First-principles data

[PET-OMat-S (machine-learned potential)] LaRuCoB2 (I-4m2), neutral La interstitial, 25-atom cell, from the pure elements: formation energy = 4.13 eV
[DFT (PBEsol)] magnesium orthotitanate (Mg2TiO4) (Pbam), neutral magnesium-on-titanium antisite defect, vs. pure elements, 28 atoms/cell: formation energy = 6.65 eV
[r2SCAN+rVV10] Be4CoAl (F-43m), neutral Be-on-Al antisite, 48-atom cell, from the pure elements: formation energy = 1.12 eV
[SevenNet-l3i5 (machine-learned potential)] TiSiO4 (P63mc), neutral Ti vacancy, 36-atom cell, from the pure elements: formation energy = 16.73 eV
[r2SCAN+rVV10] Ti3Cu (P4/mmm), neutral Ti vacancy (next to 12 Ti), 32-atom cell, Cu-rich: formation energy = 3.29 eV
[PET-OMat-S (machine-learned potential)] GeSi5 (P2/c), neutral silicon vacancy defect (site 2 of 3), 48-atom cell, Ge-rich growth conditions: formation energy = 3.37 eV
[r2SCAN+D4] In5GaAl2As8 (Pm), neutral indium vacancy defect (site 5 of 5), vs. pure elements, 32 atoms/cell (remark: doubtful: it includes the strain energy of another functional's geometry): formation energy = 3.83 eV
[DFT-LDA] Mo2NiAl5 (P4/mmm), neutral nickel-on-aluminum antisite defect (next to 8 Al and 4 Mo), vs. pure elements, 32 atoms/cell (remark: doubtful: it includes the strain energy of another functional's geometry): formation energy = 1.04 eV
[SevenNet-l3i5 (machine-learned potential)] CdTiTeO6 (P312), neutral O interstitial, 27-atom cell, from the pure elements: formation energy = 1.81 eV
[DFT (PBEsol)] CdZn3S3Se (P3m1), neutral O interstitial, 32-atom cell, from the pure elements: formation energy = -0.14 eV
[r2SCAN meta-GGA] Na2IrF6 (P-31m), neutral Ir interstitial, 27-atom cell, from the pure elements (remark: doubtful): formation energy = 2.77 eV
[r2SCAN+D3(BJ)] zinc-blende indium phosphide (F-43m), neutral indium vacancy defect, 32-atom cell, In-rich growth conditions (remark: doubtful: it includes the strain energy of another functional's geometry): formation energy = 4.99 eV
[HSE06 hybrid DFT] Sr4Zn3Ga (Pmm2), neutral gallium vacancy defect, vs. pure elements, 32 atoms/cell (remark: doubtful: it includes the strain energy of another functional's geometry): formation energy = 1.23 eV
[r2SCAN meta-GGA] Hf3TaS7Se (P3m1), neutral sulfur vacancy defect (site 4 of 7), vs. pure elements, 36 atoms/cell (remark: doubtful: it includes the strain energy of another functional's geometry): formation energy = 2.61 eV
[LAK] RuGa (P4/mmm), neutral Ga vacancy, under -1.5% of biaxial strain in the (001) plane, 32-atom cell, Ga-rich (remark: doubtful: it includes the strain energy of another functional's geometry): formation energy = 2.67 eV
[DFT (PBEsol)] ordered Hf0.5Zr0.5Ge (R-3m), neutral hafnium vacancy defect, vs. pure elements, 52 atoms/cell: formation energy = 3.95 eV
[DFT (PBEsol)] Ru15Rh (Amm2), neutral ruthenium vacancy defect (site 1 of 11), 48-atom cell, Ru-rich growth conditions: formation energy = 2.80 eV
[PBEsol+D3] Cd4HgZnS6 (P3m1), neutral interstitial cadmium, vs. pure elements, 36 atoms/cell (remark: doubtful: it includes the strain energy of another functional's geometry): formation energy = 1.31 eV
[PET-MAD-S 1.6 (machine-learned potential)] PbSn4S5 (I4), neutral sulfur-on-tin antisite defect, vs. pure elements, 30 atoms/cell: formation energy = 0.79 eV
[DFT (PBEsol)] IrInO4 (P21/c), neutral Li interstitial, 24-atom cell, from the pure elements: formation energy = -2.22 eV
[SevenNet-0 (machine-learned potential)] La2Co2GeSi (P4mm), neutral cobalt vacancy defect, vs. pure elements, 24 atoms/cell: formation energy = 1.04 eV
[HSE06 hybrid DFT] RbIrPoO6 (P312), neutral Po interstitial, 27-atom cell, from the pure elements (remark: doubtful: it includes the strain energy of another functional's geometry): formation energy = 1.60 eV
[r2SCAN meta-GGA] NbW2Mo8 (C2/m), neutral C interstitial, 33-atom cell, from the pure elements: formation energy = 1.18 eV
[DFT (PBEsol)] MnSb4Se7 (C2/m), neutral O interstitial, 36-atom cell, from the pure elements (remark: not the ground state; doubtful): formation energy = -1.48 eV
[DFT-LDA] Sc4NiCu3 (P4/mmm), neutral Ni-on-Cu antisite (site 2 of 2), 32-atom cell, from the pure elements (remark: doubtful: it includes the strain energy of another functional's geometry): formation energy = -0.25 eV
[r2SCAN meta-GGA] SrY3Zn4 (P4/mmm), neutral zinc-on-strontium antisite defect, vs. pure elements, 32 atoms/cell: formation energy = 0.80 eV
[DFT (PBEsol)] Nb3GaC (Cmcm), neutral Nb vacancy (15-fold site), 30-atom cell, from the pure elements: formation energy = 4.04 eV
[PET-OMAD-S (machine-learned potential)] V3W (Fm-3m), neutral hydrogen at an interstitial site, 32-atom cell, W-rich growth conditions: formation energy = -0.29 eV
[DFT (PBEsol)] MgTi2Pt2CuZn2 (P-4m2), neutral platinum vacancy defect (8-fold site), vs. pure elements, 32 atoms/cell: formation energy = 3.35 eV
[optB88-vdW] Hf4Nb2Al3C3 (C2/c), neutral carbon vacancy defect (site 2 of 2), vs. pure elements, 24 atoms/cell (remark: doubtful: it includes the strain energy of another functional's geometry): formation energy = 3.46 eV
[DFT-LDA] Ti3NbGe8 (C222), neutral germanium vacancy defect (next to 5 Ge, 1 Nb and 4 Ti), vs. pure elements, 24 atoms/cell (remark: doubtful: it includes the strain energy of another functional's geometry): formation energy = 2.09 eV
[DFT-LDA] CaRh3Ga2 (P6/mmm), neutral gallium vacancy defect, vs. pure elements, 36 atoms/cell (remark: doubtful: it includes the strain energy of another functional's geometry): formation energy = 3.53 eV